First-principles data

| Formula | Space group | System | Functional | Work function [eV] |
|---|---|---|---|---|
| Ti<sub>6</sub>PtTe<sub>2</sub> (10-10) surface | P-62m, #189 | 12.5 Å thick film | HISS | 3.91 |